Task: estimate the MS-PBEl result for Cd4MgS2Se3 in R3m, #160.
Answer: formation energy -0.74 eV/atom

Task: estimate the HSE result for Mg3Pd4Ta in P4/mmm, #123.
Answer: formation energy -0.71 eV/atom

Task: estimate the BLYP result for Al3CuW4 in P3m1, #156.
Answer: density of states within about 0.2 eV of the Fermi level 0.619 states/eV per atom

Task: estimate the evGW0@r²SCAN result for BeSe3TeZn3 in R3m, #160.
Answer: calculated smallest direct gap 2.227 eV

Q: What does r²SCAN give for N4Sn3 in Pnma, #62 (remark: without LO-TO splitting)?
A: The highest zone-center phonon is 750 cm-1.

Q: What does BEEF-vdW give for orthorhombic GeS in Pnma, #62 (under +1.5% shear between [010] and [100])?
A: The lowest optical phonon at the zone centre (negative if imaginary) is 40.48 cm⁻¹.

Task: estimate the HSE result for BaScZn4 in Pmmm, #47.
Answer: lowest optical phonon at the zone centre (negative if imaginary) 72.71 cm⁻¹

Task: estimate the r²SCAN result for Hf6Mo2Pd3W in Cmmm, #65.
Answer: calculated band gap 0.00 eV

Q: What does HSE give for Ca3O5Pb in P-43m, #215 (remark: without LO-TO splitting)?
A: The highest zone-center phonon is 627 cm-1.

Q: What does N12 give for Ta5Pt in C2/m?
A: The density of states within about 0.2 eV of the Fermi level is 0.668 states/eV per atom.

Q: What does PET-MAD-S 1.6 (machine-learned potential) give for Hg3Mg2PbSe3Te3 in Cm, #8?
A: The lowest optical phonon at the zone centre (negative if imaginary) is 26.06 cm⁻¹.

Task: estimate the r²SCAN result for Ca2NCl in R-3m.
Answer: formation energy -1.83 eV/atom

Task: estimate the WC result for PbGeSi2O8 in Immm.
Answer: hole mass (harmonic mean over directions) 1.480 m_e

Q: What does GGA-PBEsol give for CdO6Sn2Zn in R3, #146?
A: The calculated band gap is 0.93 eV.

Task: estimate the r²SCAN result for AgSSeY in Cmm2, #35.
Answer: longest distance from Ag to its first shell of neighbours 2.689 Å

Q: What does DFT-LDA give for Cl6Mo in P-31m, #162 (0.5 GPa)?
A: The volume is 21.3 Å³/atom.

Q: What does vdW-DF2 give for PTa in I41md, #109 (biaxially strained by -0.8% in the (001) plane)?
A: The volume is 16.8 Å³/atom.

Q: What does MACE-MPA-0 (machine-learned potential) give for AuInSn in R-3m?
A: The volume is 25.6 Å³/atom.

Q: What does RPA@r²SCAN give for TiSiO4 in I-4m2?
A: The formation energy is -2.97 eV/atom.

Task: estimate the r²SCAN+SOC result for Al2AsIn2PSb2 in Cm, #8 (-1.5% [100] uniaxial strain).
Answer: energy relative to the unstrained cell 1.952 meV/atom and uniaxial stress, positive in tension -1.487 GPa

Task: estimate the GGA-PBEsol result for Al2GaN5Sc2 in R3m, #160.
Answer: hole mass (harmonic mean over directions) 0.627 m_e, shear modulus (Hill average) 153.3 GPa, Young's modulus (Hill average) 376.7 GPa, elastic constant C11 468.1 GPa and elastic constant C12 131.0 GPa

Q: What does RPA@r²SCAN give for Al6PtRu5 in C2/m, #12?
A: The energy of mixing from RuAl and PtAl in the Pm-3m structure is -83.42 meV/atom.

Task: estimate the WC result for Ag2Ga2SSeTe2 in C2, #5 (biaxially strained by +0.5% in the (001) plane).
Answer: calculated smallest direct gap 0.353 eV

Q: What does r²SCAN give for AlGaN2Ti4 in P-6m2, #187?
A: The density of states within about 0.2 eV of the Fermi level is 0.424 states/eV per atom.